{"compound": "an O vacancy with added Cl near the interface of amorphous HfO2 on amorphous In2O3", "system": "2.4 Å into the amorphous In2O3 from interface 1", "method": "DFT-r2SCAN", "remark": "one site in one model; a lower structure may be missing; includes a wider rearrangement of the stack; not checked against measurements", "Cl binding energy at fixed charge state q = +2 (free-atom reference, positive = bound) [eV]": -0.07}
{"compound": "Si dangling bond (backed by three N) with added Cl near the interface of SiO2 on Si3N4", "system": "d_int = 2.0 Å (in a-Si₃N₄, from interface #1)", "method": "DFT-r2SCAN", "remark": "one site in one model; the site was built around H, so may be tight; a lower structure may be missing; not checked against measurements", "Cl binding energy at fixed charge state q = 0 (free-atom reference, positive = bound) [eV]": 4.62, "binding energy E_b referenced to an isolated Cl atom, positive for a bound state, for the Fermi level at the valence band maximum of amorphous Si₃N₄ [eV]": 4.21, "Cl binding energy with E_F at midgap of a-Si₃N₄ (free-atom reference, positive = bound) [eV]": 4.62, "energy released on binding a free Cl atom, with the Fermi level at the conduction-band minimum of amorphous Si₃N₄ [eV]": 3.28}
{"compound": "an O vacancy with added Cl near the interface of amorphous SiO2 on amorphous InGaZnO4", "system": "0.8 Å into the amorphous InGaZnO4 from interface 1", "method": "HISS", "remark": "one site in one model; not checked against measurements", "Cl binding energy at fixed charge state q = +1 (free-atom reference, positive = bound) [eV]": 4.44}
{"compound": "missing O atom with Cl added, near the boundary of amorphous Al₂O₃ on amorphous InGaZnO₄", "system": "d_int = 1.2 Å (in a-Al₂O₃, from interface #1)", "method": "DFT-HSE06", "remark": "one site in one model; includes a wider rearrangement of the stack; not checked against measurements", "Cl binding energy at fixed charge state q = +1 (free-atom reference, positive = bound) [eV]": 3.83}